Task: estimate the an optimally tuned hybrid with spin-orbit coupling and PBEsol's permittivity result for Cd3AsI3 (space group Cm) (permittivity: PBEsol).
Answer: calculated band gap E_g 2.5 eV

Task: estimate the DD-r2SCANH with spin-orbit coupling result for Ra(PF₆)₂ (space group P4̄m2, No. 115).
Answer: calculated band gap E_g 14.6 eV